Simulation summary

With DFT (r2SCAN), we obtain for Ca2CoNi3 (C2/m) (under uniaxial strain of +1.2% in the [010] direction) a density of states within about 0.4 eV of the Fermi level of 0.729 states/eV per atom, a largest spin moment on one atom of 1.793 μB, an energy relative to the unstrained cell of 0.734 meV/atom and a uniaxial stress, positive in tension of 1.235 GPa.